| Compound | Space group | Theory | Formation energy [eV per atom] |
|---|---|---|---|
| NiPd2Te2 | Ibam | r2SCAN+rVV10 | -0.3 |
| MnCr8Hf7F48 | #2 | r2SCAN+U | -3.5 |